formula; symmetry; case; functional; remark; E_vac − E_VBM [eV]
(20-1)-oriented ZrAg2Te3 surface; C2/m, no. 12; terminated by Te over Te and Zr, from the bulk band edges; HSE06; -; 5.26
(100)-oriented In5Ba2P5 surface; Pnma, no. 62; terminated by Ba over Ba and P, from the bulk band edges; HSE06; -; 2.29
(101)-oriented CoC8O4F4·4H2O surface; P-1, no. 2; terminated by H (out of OH) over O (out of OH) and H, from the bulk band edges; r²SCAN+U+rVV10; -; 6.03
(110)-oriented ordered Cd0.75Zn0.25Se surface; P-43m, no. 215; terminated by Se over 2 Cd, from the bulk band edges; HSE06; -; 6.26
Bi4In2S9; P-3c1; (0001) surface, ending in Bi over 3 S and In, from the bulk band edges; r²SCAN+rVV10; -; 4.73
bonshtedtite (sodium iron carbonate phosphate); -; (100) face, terminated by O over O and NaFeO2, from the bulk band edges; r²SCAN+U; -; 4.99
Ca5AgO6; C2/m; (111) surface, ending in Ca2O2 over CaAgO2, from the bulk band edges; HSE06; -; 4.27
(201)-oriented Be2Pr2GeO7 surface; P-421m, no. 113; terminated by half a layer of O over half a layer of O and O, from the bulk band edges; HSE06; 4f levels left out; 7.05
(11-1)-oriented Zr2FeNaF11 surface; C2/m, no. 12; terminated by FeF2 over F, from the bulk band edges; HSE06; -; 6.15
(001)-oriented barium divanadate surface; P-1, no. 2; terminated by O over O and BaO2, from the bulk band edges; HSE06; -; 6.93
(110)-oriented PdBa2O3 surface; Immm, no. 71; terminated by Ba2PdO2 over O, from the bulk band edges; HSE06; -; 3.20
(010)-oriented RhScLa2O6 surface; P21/c, no. 14; terminated by 2 O over La, from the bulk band edges; HSE06; -; 5.61